| compound | space group | system | functional | remark | result |
|---|---|---|---|---|---|
| hydroxylated HfO2 (monoclinic) (-111), 2.3 terminal + 2.3 bridging OH/nm^2 | - | reaction O-H* + AlEt3 → O-AlEt2* + C2H6 (first ligand exchange), 1.31 nm² cell | r²SCAN+rVV10 | not checked against measurements; other bonds change too | net reaction energy including product desorption, from separated reactants to separated products -3.22 eV; reaction energy to the adsorbed product state, referenced to the separated reactants, before desorption -2.60 eV |
| the gas-phase dissociation Ta(O)Me3⁺ → TaMe3 + O⁺ | - | - | ωB97M-V//ωB97X-D3(BJ) | not checked against measurements; a ground state's spin is unsure; spin-contaminated | dissociation energy at 0 K 12.71 eV |
| Ru | P63/mmc, No. 194 | interstitial oxygen (O_i) diffusion | PBEsol on rescaled r²SCAN geometries | the same calculation in r2SCAN missed its lab check on diffusivities; reaching this path from the most stable site may cost more | classical migration barrier in the [001] direction (no zero-point correction) 1.07 eV; energy barrier for [001] diffusion with zero-point vibrational energy from r2SCAN 1.04 eV |
| bare Si(100) slab with p(2×2) dimer buckling | - | Al atom (in C4H10Al; bonded to 2 C, and to 2 Si of the surface) of reacted AlEt3 (split into C4H10Al (on Si) and C2H5 (on Si)), coverage 0.85 per nm² | r²SCAN on r²SCAN+rVV10 geometries | other products may be lower | net Bader charge of the aluminum atom in the ground state 2.08 e; Q_Bader of Al (final state, incl. core-hole charge) 1.41 e; adsorbate Bader electron gain in the core-hole state (overstates charge transfer) 1.15 |
| amorphous In-Zn oxide (In:Zn = 1:2) | - | O atom (bonded to 1 In and 3 Zn; 3.02 Å from the defect) at interstitial H (charge -1; as H on metal; nearest metals Zn at 1.6 Å, In at 2.0 Å, Zn at 2.3 Å, Zn at 2.8 Å and In at 3.3 Å) | r2SCAN | such values missed their lab check; a learned potential made the glass; usually not the lowest form at this charge | ¹⁷O QCC (C_Q) -2.40 MHz; asymmetry ηQ of the quadrupole coupling tensor 0.74 |
| SiH2SiH2* ⟶ 2 SiH2* on tetragonal MoSi2(112) with Si termination | - | - | harmonic transition-state theory on optB88-vdW//rev-vdW-DF2 | the same calculation in rev-vdW-DF2 missed its lab check on barriers | log10 k_fwd (s⁻¹) at 200 °C 1.1; log10 k_fwd (s⁻¹) at 300 °C 3.0; log10 k_fwd (s⁻¹) at 400 °C 4.4; 300 °C reverse rate constant per site at unit coverages, log10(k/s⁻¹) 2.9 |
| clean molybdenum (110) surface | - | reaction [C2H3O]* + Ru(EtCp)2 → EtCp* + [C2H3O]Ru(EtCp)* (Ru(EtCp)2 = bis(ethylcyclopentadienyl)ruthenium) at a full inhibitor layer of acetic acid (bound by AcOH → C2H3O* + O* + ½ H2; 3.9 per nm²), 1.54 nm² cell, gas at 10 Pa | transition-state theory on r²SCAN+rVV10 | not checked against measurements; a product has no bond to the surface, and might desorb; an unconfirmed saddle; its electronic state is in doubt; the product can fall back, so it assumes a further step that takes 1 s; with estimated vibrations | log10 of the net rate per site in s⁻¹ at 150 °C, ignoring competing reactions -27.6; log10 of the net rate per site in s⁻¹ at 250 °C, ignoring competing reactions -25.1; log10 of the net rate per site in s⁻¹ at 350 °C, ignoring competing reactions -23.3 |
| underdense amorphous InGaZnO4 of density 4.75 g/cm³ | - | Ga atom (bonded to 4 O at 1.80 to 1.90 Å), defect-free, quenched sample 6 | HSE06 on r²SCAN geometries | such values missed their lab check; a learned potential made the glass | C_Q (e²qQ/h) of ⁷¹Ga -18.9 MHz |
| amorphous SiO2 with 4.1×10¹⁴ OH/cm² | - | reaction O-[C4H12NSi]* + HfCp2Me2 → O-Hf(C5H5)2Me* + [C4H12NSi]Me (HfCp2Me2 = bis(cyclopentadienyl)dimethylhafnium) at a full inhibitor layer of bis(dimethylamino)dimethylsilane (bound by SiMe2(NMe2)2 + H* → SiC4H12N* + C2H7N; 2.1 per nm²), 1.45 nm² cell, gas at 10 Pa | transition-state theory on ωB97M-V//r²SCAN+rVV10 | not checked against measurements; a higher saddle may lie on the way; from a constrained structure, not a true saddle; one patch of a glass that a learned potential made; the slab has a lower form; with estimated vibrations | log10 of the net rate per site in s⁻¹ at 150 °C, ignoring competing reactions -25.1; log10 of the net rate per site in s⁻¹ at 250 °C, ignoring competing reactions -20.8; log10 of the net rate per site in s⁻¹ at 350 °C, ignoring competing reactions -17.8 |
| gas-phase reaction CH3CCN(CH3)CH3 → CH3CCNCH3 + CH3 | - | - | r²SCAN-D4//PBE0-D3(BJ) | - | ΔH_rxn at 298 K 224.9 kJ mol⁻¹ |
| SrTiO3 | Pm-3m, No. 221 | cubic perovskite structure, in tension along [111], other stresses relaxed | r2SCAN | in r2SCAN the structure is unstable, or nearly so, even before it's strained; run without spin, though a magnetic state lies lower at the highest stress | relative change in volume ΔV/V0 under 30% tensile strain 18.7 %; relative change in volume ΔV/V0 under 32.5% tensile strain 20.6 %; relative change in volume ΔV/V0 under 35% tensile strain 22.5 %; relative change in volume ΔV/V0 under 37.5% tensile strain 24.4 %; relative change in volume ΔV/V0 under 40% tensile strain 26.3 %; relative change in volume ΔV/V0 under 42.5% tensile strain 28.2 % |
| hydroxylated monoclinic ZrO2(-111) surface (4.5 bridging OH/nm²) | - | surface Zr atom (bonded to 7 O, and to F of the adsorbate; 0.9 Å below the adsorbate-free surface's top heavy atom) beside reacted XeF2 (split into Xe (with no bond to the surface) and 2 × F (on Zr)), coverage 0.75 per nm² | PBEsol ΔSCF on r²SCAN+rVV10 geometries | its lab check passed, but had no case like this; other products may be lower; less sure for a transition metal in a compound | ΔEB(Zr 3d5/2) relative to the substrate line 0.30 eV |
| Ge(100)(2×1) with two H atoms per dimer (one on each Ge) | - | etch step (*Ge)2(*GeH)GeH + H2O(g) + H2O(g) → (*Ge)(*GeH)GeH(OH) + *GeH + H2O(g) (H2O breaking the Ge-Ge back bond, with a second H2O as the proton's relay), 1.28 nm² cell | HSE06-D3(BJ)//r²SCAN+rVV10 | its k-points omit Γ, so the gap may be too wide | lowest unoccupied orbital energy ε_LUMO of the slab relative to E_vac (post-step, any volatile product removed) -3.66 eV |
| the gas-phase dissociation RhO(OH)2⁻ → Rh(OH)2⁻ + O | - | - | ωB97M-V//ωB97X-D3(BJ) | not checked against measurements; unsure, as CCSD(T) disagrees; a ground state's spin is unsure | dissociation energy at 0 K 3.76 eV |
| Al,Gd-codoped polar orthorhombic (Pca2_1) Hf0.5Zr0.5O2 with Al on 6.25% and Gd on 6.25% of the cation sites and compensating vacancies on 3.12% of the O sites | - | stress-free, one quasi-random Hf14Zr14Al2Gd2O62 cell, single domain, axis 1 the long one and 3 along the polarization as counted from fluorite | PBEsol | not checked against measurements; functionals disagree widely | piezoelectric coefficient e33 -1.97 C/m2 |
| reaction TiCpNCl3* → TiCpNCl2* + Cl* on N/Ti-terminated TiN(100) | - | - | RPBE//rev-vdW-DF2 | this method puts whole depositions too far uphill | ΔE_rxn (species adsorbed separately) -0.41 eV |
| decomposition of adsorbed CCHNC to adsorbed CHC and adsorbed CN on the Ni(111) surface | - | - | RPBE//rev-vdW-DF2 | - | activation energy from the adsorbed reactant 1.25 eV |
| isolated neutral Zr–Cd atom pair | - | lowest electronic state found, relative to the separate atoms | scalar-relativistic Hartree-Fock | not checked against measurements | E_int at R = 0.7 Å 960.6 eV; E_int at R = 0.8 Å 571.4 eV; E_int at R = 0.9 Å 346.2 eV; E_int at R = 1 Å 217.5 eV; E_int at R = 1.1 Å 141.4 eV; E_int at R = 1.2 Å 94.45 eV |
| the reaction CHCOH* → CCOH* + H* on Rh(211) | - | - | rev-vdW-DF2 | - | TS C···H distance (bond cleavage) 1.57 Å; ν_imag of the transition state (magnitude, slab frozen) 758 cm⁻¹; Bader charge on the adsorbate in the transition state (net) -0.39 e; ΔZPE‡ (forward) -0.14 eV |
| amorphous mixed oxide of indium, gallium and zinc in the atomic proportions 4:1:1 | - | O atom (bonded to 3 In and 1 Zn at 2.10 to 2.26 Å), defect-free, quenched sample 3 | r2SCAN | such values missed their lab check; a learned potential made the glass | ¹⁷O QCC (C_Q) 2.41 MHz; asymmetry ηQ of the quadrupole coupling tensor 0.49 |
| gas-phase dissociative ionization e⁻ + NMe2Pr → CH3NCH2CH2CH3 + CH3⁺ + 2 e⁻ | - | parent molecule: N,N-dimethylpropylamine | PBE0-D3(BJ)//ωB97X-D3(BJ) | - | thermochemical threshold at 0 K 13.11 eV |
| RhAl | Pm-3m, No. 221 | point defect Rh_i, Rh-Rh dumbbell on Rh's site, oriented about ⟨101⟩ | r2SCAN | - | relaxation volume in a 108-site supercell 28.3 Å³; QTAIM charge of the Rh interstitial atom -1.73 e |
| an isolated pair of neutral P and Ba atoms | - | lowest electronic state found, head-on collision, by centre-of-mass energy | scalar-relativistic CCSD(T) | not checked against measurements | distance of closest approach at 1 eV 2.055 Å; distance of closest approach at 3 eV 1.926 Å; distance of closest approach at 30 eV 1.440 Å; distance of closest approach at 100 eV 1.136 Å; distance of closest approach at 300 eV 0.836 Å |
| complex of WHBr4 with SiH3SiH2Br formed when WBr5 and Si2H6 exchange ligands in the gas phase | - | doublet | PBE0-D3(BJ)//ωB97X-D3(BJ) | not checked against measurements; strong spin-orbit coupling is left out | H_rel (298 K, separated reactants as zero) -34.5 kJ mol⁻¹ |
| amorphous In-Ga oxide (In:Ga = 2:1) | - | O atom (bonded to 2 In and 2 Ga; 2.71 Å from the defect) at an O vacancy (charge 0; the missing O was bonded to 1 In and 2 Ga; nearest metals Ga at 2.0 Å, In at 2.1 Å, Ga at 2.3 Å, In at 2.4 Å and In at 3.2 Å) | r2SCAN | such values missed their lab check; a learned potential made the glass | ¹⁷O QCC (C_Q) 3.75 MHz; asymmetry ηQ of the quadrupole coupling tensor 0.68 |
| adsorbate-free Ge-terminated Si(001) surface with 2×1 periodicity | - | reaction BH3(g) → BH2* + H* (dissociative adsorption) at the two atoms of one dimer (bare Ge and bare Ge), 2.36 nm² cell | r²SCAN+rVV10 | - | zero-point energy correction to the activation energy from the adsorbed state -0.05 eV; ZPE correction to the transition state energy, referenced to the separated reactants 0.04 eV; ZPE correction to the adsorption energy of the unreacted adsorbed state 0.09 eV; change in the product's energy relative to the separated reactants on including ZPE 0.06 eV |
| bare α-Al2O3(0001) | - | surface Al atom (bonded to 3 O, and to F of the adsorbate; 0.7 Å above the adsorbate-free surface's top heavy atom) beside reacted NF3 (split into NO (with O from the slab, with no bond to the surface) and 3 × F (on Al)), coverage 0.73 per nm² | HSE06 ΔSCF on r²SCAN+rVV10 geometries | its lab check passed, but had no case like this; other products may be lower | ΔEB(Al 2p3/2) relative to the substrate line 0.36 eV |
| amorphous In-Ga-Zn oxide (In:Ga:Zn = 2:1:2) | - | O atom (bonded to 2 In and 1 Ga; to 2 In, 1 Ga and 1 Zn without the defect; 2.61 Å from the defect) at an O vacancy (charge 0; the missing O was bonded to 1 In, 1 Ga and 1 Zn; nearest metals Zn at 1.7 Å, In at 1.8 Å, Ga at 2.4 Å, Zn at 2.9 Å and In at 3.2 Å) | HSE06 on r²SCAN geometries | such values missed their lab check; a learned potential made the glass | ¹⁷O QCC (C_Q) 2.54 MHz |
| C | Fd-3m | Cd on C's site, in its lowest form at each charge | r2SCAN | - | one third of the trace of the isotropic elastic dipole tensor, Tr(P)/3, in the +1 charge state with the Fermi energy at the valence-band edge (positive if the defect expands the lattice) 42.5 eV |
| decomposition of adsorbed CCHCH(C)O to adsorbed CCHO and adsorbed CHC on the Ir(211) surface | - | - | harmonic transition-state theory on r²SCAN+rVV10//rev-vdW-DF2 | the same calculation in rev-vdW-DF2 missed its lab check on barriers | log10 k_fwd (s⁻¹) at 200 °C 6.6; log10 k_fwd (s⁻¹) at 300 °C 7.9; log10 k_fwd (s⁻¹) at 400 °C 8.8; 300 °C reverse rate constant per site at unit coverages, log10(k/s⁻¹) -2.9 |
| fcc Cu Σ9 (221)[1-10] symmetrical tilt grain boundary with Sc impurity | - | substituting for Cu 2.2 Å from the boundary plane, one solute atom per 0.77 nm² | r2SCAN | this method missed its lab check | ΔE_seg (bulk Cu substitutional reference, negative = exothermic segregation) -0.18 eV |
| splitting of Si(OH)3-OH at its Si-O bond by HF with water as the solvent | - | 2 further explicit waters, etchant at 1 mol/L, an alternative to the lowest path found, associative path | DLPNO-CCSD(T)/CBS//B3LYP-D4 plus ωB97M-V/SMD solvation | this method missed its lab check | largest free energy barrier at 25 °C measured from the reactants or any preceding minimum 76.9 kJ mol⁻¹ |